DFT results

We ran HSE06 on r2SCAN geometries on an In atom (bonded to 6 O; 3.65 Å from the defect) at interstitial H (charge -1; as H on metal; nearest metals In at 1.8 Å, In at 2.1 Å, Ga at 2.9 Å, In at 3.6 Å and In at 3.7 Å) in amorphous oxide with a metal composition of In:Ga:Zn = 10:1:1 (remark: such values missed their lab check, which had only other elements; a learned potential made the glass; usually not the lowest form at this charge; the sign means little, as η is near 1) and found that its ¹¹⁵In quadrupolar coupling constant C_Q is 76 MHz.
We ran LC-ωPBE-D3(BJ)/SMD//B3LYP-D4 on the aqueous cleavage of the Si-O bond of SiF3-OSO2OH (a cluster model of SiO2 in sulfuric acid) by H3PO4 (associative pathway, 3 additional explicit waters, etchant concentration 1 mol/L) (remark: this method missed its lab check; the change with temperature is unreliable) and found that its log₁₀(k_TST/s⁻¹) per bond (80 °C, [etchant] = 1 M) is 7.6 and its log₁₀(k_TST/s⁻¹) per bond (160 °C, [etchant] = 1 M) is 8.8.
When BuSH adsorbed on amorphous SiO2 with 4.1 Si-CH3 per nm² (undissociated, 0.69 molecules/nm²) is calculated with RPBE-D3//r2SCAN+rVV10 (remark: not checked against measurements; one small patch, and a learned potential made the glass), the energy of adsorption, negative when adsorption is favorable is -0.61 eV.
We ran transition-state theory on r2SCAN+rVV10 on the reaction Si-O + H2 → Si-H + H-O of one molecule with one Si-O bond in phosphosilicate glass with one P to eight Si (modelled as Si32P4O74) (at one 1.63 Å bond picked for a low transition state, with the attacked Si bonded to 4 O, and the leaving O to 2 Si at an angle of 132° to the bond) (remark: not checked against measurements; the glass is a bond-switching model; may be several orders of magnitude too high; no tunnelling or back reaction) and found that its log10(k/s⁻¹) at 25 °C, with the molecule already next to the bond is -27.1 and its log10 per-bond rate (s⁻¹, equilibrated with 1 bar of gas, 25 °C) is -29.8.
We ran DFT (r2SCAN) on an ordered alloy with B substituting for 1 of 8 Si atoms in Si in Fd-3m (charge-neutral Si7B cell with P-43m symmetry, sheared on the (111) plane in the [11-2] direction, remaining stresses relaxed to zero) and found that its normal strain εn across the shear plane at γ = 38.5% is 2.8 %.
When a top Al atom (originally bonded to 3 O and 3 F) carrying 2 hfac (the surface has 2 F fewer) on fluorinated α-Al2O3 (0001) surface with an F coverage of 15.3 nm⁻² (1.37 nm² surface cell) is calculated with r2SCAN+rVV10, the Bader charge of the Al atom is 2.62 e, the total Bader charge of the ligands is -1.70 e, the Δz(Al), outward positive is 2.77 Å, the smallest bond length linking the aluminum atom to the surface is 1.73 Å and the number of bonds anchoring the aluminum atom to the surface that remain is 1.
When gaseous Mo(EtCp)2H2 (name: bis(ethylcyclopentadienyl)dihydridomolybdenum) is calculated with ωB97M-V without VV10//ωB97X-D3(BJ) (remark: not checked against measurements), the mean static electronic polarizability volume α′ is 27.9 Å³.
We ran optB88-vdW//rev-vdW-DF2 on the reaction Ru(C6H6)(chd)* + O* → Ru(cyclo[CH2CHCHCHCHCH])(C6H6)* + OH* on Ru(0001) precovered with 7.5 O per nm² (1.59 nm² cell, chd: 1,3-cyclohexadiene) (remark: the same calculation in rev-vdW-DF2 missed its lab check on clean surfaces' barriers; the clean surface's cell may differ in width) and found that its TS energy shift, covered minus clean surface, gas-referenced is 0.34 eV.
When an O atom (bonded to H and C; donating an H bond to O) of intact adsorbed acetylacetone (enol) on pristine InP (110) facet (0.68 nm⁻² coverage) is calculated with HSE06 ΔSCF on r2SCAN+rVV10 geometries (remark: its lab check passed, but had no case like this; less sure, as electrons probably drifted into a level that the hole pulls down), the BE(O 1s) relative to E_vac of the surface prior to adsorption (single-line experimental calibration) is 538.53 eV.
When gaseous TiCl4(PMe3) (name: tetrachloro(trimethylphosphine)titanium) is calculated with ωB97M-V//ωB97X-D3(BJ), the ΔE for cation relaxation from the neutral equilibrium structure is -0.92 eV and the anion relaxation energy (E_relaxed − E_neutral geometry) is -0.50 eV.
We ran r2SCAN+rVV10 on antipolar orthorhombic (Pbca) Hf0.5Zr0.5O2 with Ge on 9.38% of the cation sites (stress-free, one quasi-random Zr15Hf14Ge3O64 cell) and found that its effective coordination number of oxygen is 3.3 and its average bond length of O is 2.108 Å.
When a single O atom inserted into amorphous Mo2C (in one cell, at the highest saddle of the easiest endless path, with nearby atoms Mo 2.01, Mo 2.09, Mo 2.11, Mo 2.25, C 2.29, Mo 2.48 Å away) is calculated with DFT (r2SCAN) (remark: a learned potential made the glass; no mode is imaginary here, as the unstable one also moves the host), the lowest of the three O vibrational frequencies with host atoms fixed is 27 cm^-1, the partial-Hessian vibrational frequency (only the O atom displaced, middle of three modes) is 502 cm^-1 and the wavenumber of the highest of three localised oxygen modes in a rigid host is 616 cm^-1.